Calculations on Ir on Zn's site in MgZnO2 in Pmc21 (an ordered alloy) with r²SCAN with HSE06 band edges (remark: such peaks were too low in GaN) yield a luminescence peak if a centre of charge +2 captures an electron radiatively of 1.12 eV. Calculations on Hf on Ga's site in Ga3AlP4 in P-43m (an ordered alloy) with r²SCAN with HSE06 band edges + a polaron self-interaction correction (remark: such peaks were too low in GaN; this method missed its lab check on levels) yield a peak emission energy E_em for hole capture at charge 0 (if radiative) of 1.46 eV. With r²SCAN with HSE06 band edges, we obtain for the Se_O defect in TiZrPb2O6 in R3m (Wyckoff position 9b, coordinated by 1 Ti and 1 Zr at 2.05 Å on average) (remark: a lower state may be missing; an unsure finite-size correction; such peaks were too low in GaN) a luminescence peak if a centre of charge +6 captures an electron radiatively of 1.89 eV. Calculations on a substitutional vanadium impurity at the Al site in Al3YN4 in Cm (ordered alloy, Wyckoff position 2a, coordinated by 4 N at an average distance of 1.95 Å) with r²SCAN with HSE06 band edges (remark: such peaks were too low in GaN; this method missed its lab check on levels) yield a luminescence peak if a centre of charge +2 captures an electron radiatively of 1.42 eV. Calculations on the Mn_i defect in A-type La2O3 with r²SCAN with HSE06 band edges (remark: a lower state may be missing; such peaks were too low in GaN) yield a luminescence peak if a centre of charge +3 captures an electron radiatively of 1.40 eV. With r²SCAN with HSE06 band edges + a polaron self-interaction correction, we obtain for Sr on Al's site in YAG (Y3Al5O12) in Ia-3d (on the 16a site with 6 O neighbours at a mean 1.92 Å) (remark: a charge may not be stable; such peaks were too low in GaN; this method missed its lab check on levels) a luminescence peak if a centre of charge 0 captures an electron radiatively of 3.48 eV. Calculations on Re on Mg's site in MgZn3Se4 in P-43m (an ordered alloy) with r²SCAN with HSE06 band edges (remark: such peaks were too low in GaN) yield a luminescence peak if a centre of charge +2 captures an electron radiatively of 1.64 eV. Calculations on the Cr_Zn defect in ZnMgSe2 in P-4m2 (ordered phase of the alloy) with r²SCAN+rVV10 with HSE06 band edges (remark: such peaks were too low in GaN; this method missed its lab check on levels) yield a luminescence peak if a centre of charge +1 captures an electron radiatively of 1.53 eV. Calculations on the K_Cd defect in CdMg3Te4 in P-43m (ordered phase of the alloy) with r²SCAN+rVV10 with HSE06 band edges + a polaron self-interaction correction (remark: not converged with the cell's size; such peaks were too low in GaN; this method missed its lab check on levels) yield a luminescence peak if a centre of charge 0 captures an electron radiatively of 1.57 eV. Calculations on interstitial Pd in 1T-HfS2 in P-3m1 with r²SCAN+rVV10 with HSE06 band edges (remark: a lower state may be missing; a charge may not be stable; such peaks were too low in GaN) yield a luminescence peak if a centre of charge +1 captures an electron radiatively of 0.55 eV. With r²SCAN with HSE06 band edges + a polaron self-interaction correction, we obtain for the Ca_Mg defect in Al2MgO4 spinel (remark: such peaks were too low in GaN) a luminescence peak if a centre of charge +1 captures an electron radiatively of 5.04 eV.